Ga7AlAs8 in F-43m by r2SCAN meta-GGA => average frequency weighted by the Ga partial VDOS 176 cm^-1, average frequency weighted by the Al partial VDOS 308 cm^-1, average frequency weighted by the As partial VDOS 186 cm^-1
orthorhombic Cu$_2$HgSnSe$_4$ in Pmn2$_1$, no. 31 by r2SCAN+rVV10 => average frequency weighted by the Cu partial VDOS 120 cm^-1, average frequency weighted by the Hg partial VDOS 59 cm^-1, average frequency weighted by the Sn partial VDOS 136 cm^-1, average frequency weighted by the Se partial VDOS 152 cm^-1
Ba3MgPt2O9 in P-3m1 by r2SCAN meta-GGA => mean phonon frequency 281 cm^-1, θ$_D$ (from mean phonon frequency) 539 K, widest phononic band gap 158 cm^-1, vibrational energy at 0 K 52.3 meV per atom, constant-volume specific heat capacity at 298 K 0.322 J g⁻¹ K⁻¹
triclinic Bi$_2$MgTiO$_6$ (bismuth magnesium titanate) in P1, no. 1 by r2SCAN meta-GGA => average frequency weighted by the Bi partial VDOS 99 cm^-1, average frequency weighted by the Mg partial VDOS 347 cm^-1, average frequency weighted by the Ti partial VDOS 344 cm^-1, average frequency weighted by the O partial VDOS 400 cm^-1
orthorhombic Ca$_2$BiO$_2$(AsO$_4$) in Cmc2$_1$, no. 36 by r2SCAN meta-GGA => average frequency weighted by the Ca partial VDOS 213 cm^-1, average frequency weighted by the Bi partial VDOS 115 cm^-1, average frequency weighted by the As partial VDOS 324 cm^-1, average frequency weighted by the O partial VDOS 418 cm^-1
monoclinic EuAl$_3$(BO$_3$)$_4$ (europium aluminium borate) in C2, no. 5 by r2SCAN meta-GGA => average frequency weighted by the Eu partial VDOS 126 cm^-1, average frequency weighted by the Al partial VDOS 412 cm^-1, average frequency weighted by the B partial VDOS 910 cm^-1, average frequency weighted by the O partial VDOS 546 cm^-1
monoclinic Ba$_5$CrN$_5$ in C2/m, no. 12 by r2SCAN+rVV10 => mean phonon frequency 264 cm^-1, θ$_D$ (from mean phonon frequency) 507 K, widest phononic band gap 236 cm^-1, vibrational energy at 0 K 49.1 meV per atom, constant-volume specific heat capacity at 298 K 0.285 J g⁻¹ K⁻¹
trigonal ordered Ba$_{0.5}$Sr$_{0.5}$AgP in P$\bar{3}$m1, no. 164 by r2SCAN+rVV10 => average frequency weighted by the Ba partial VDOS 89 cm^-1, average frequency weighted by the Sr partial VDOS 113 cm^-1, average frequency weighted by the Ag partial VDOS 98 cm^-1, average frequency weighted by the P partial VDOS 215 cm^-1
NH4LiBeF4 in Pna21 by r2SCAN meta-GGA => average frequency weighted by the Li partial VDOS 458 cm^-1, average frequency weighted by the Be partial VDOS 719 cm^-1, average frequency weighted by the N partial VDOS 623 cm^-1, average frequency weighted by the H partial VDOS 1746 cm^-1, average frequency weighted by the F partial VDOS 283 cm^-1
MnV4Se8 in F-43m by r2SCAN meta-GGA => average frequency weighted by the Mn partial VDOS 185 cm^-1, average frequency weighted by the V partial VDOS 219 cm^-1, average frequency weighted by the Se partial VDOS 152 cm^-1
monoclinic Sr$_2$Mg$_2$P$_3$ in C2/m, no. 12 by r2SCAN meta-GGA => average frequency weighted by the Sr partial VDOS 113 cm^-1, average frequency weighted by the Mg partial VDOS 249 cm^-1, average frequency weighted by the P partial VDOS 232 cm^-1
KNOF2 in Pnma by r2SCAN meta-GGA => average frequency weighted by the K partial VDOS 133 cm^-1, average frequency weighted by the N partial VDOS 634 cm^-1, average frequency weighted by the O partial VDOS 487 cm^-1, average frequency weighted by the F partial VDOS 191 cm^-1